{"formula": "PdClF3", "sg": "P1", "xc": "r²SCAN+rVV10", "4d-projected electron count per Pd site in the occupied bands": 7.9, "normalized first moment of the occupied Pd 4d projected density of states about EF [eV]": -3.15, "3p-projected electron count per Cl site in the occupied bands": 4.8, "normalized first moment of the occupied Cl 3p projected density of states about EF [eV]": -2.29, "2p-projected electron count per F site in the occupied bands": 5.5, "normalized first moment of the occupied F 2p projected density of states about EF [eV]": -4.30}
{"formula": "SrH2", "sg": "P63/mmc", "xc": "r2SCAN", "1s-projected electron count per H site in the occupied bands": 1.6, "band center ε_1s − E_VBM of occupied H states [eV]": -2.66}
{"formula": "Mn2TaAl", "sg": "P4/mmm", "xc": "r2SCAN", "3d-projected electron count per Mn site in the occupied bands": 5.8, "normalized first moment of the occupied Mn 3d projected density of states about EF [eV]": -2.49, "5d-projected electron count per Ta site in the occupied bands": 4.1, "normalized first moment of the occupied Ta 5d projected density of states about EF [eV]": -2.62, "3p-projected electron count per Al site in the occupied bands": 2.6, "normalized first moment of the occupied Al 3p projected density of states about EF [eV]": -3.39}
{"formula": "Ag4HgSi2S7", "sg": "Cc", "xc": "r2SCAN", "4d-projected electron count per Ag site in the occupied bands": 9.9, "band center ε_4d − E_VBM of occupied Ag states [eV]": -3.05, "5d-projected electron count per Hg site in the occupied bands": 9.9, "band center ε_5d − E_VBM of occupied Hg states [eV]": -6.90, "3p-projected electron count per Si site in the occupied bands": 2.2, "3p-projected electron count per S site in the occupied bands": 4.8}